First-principles data

Ni8Cu (space group I4/mmm, tetragonal) by DFT (PBEsol) => enthalpy of formation 0.02 eV per atom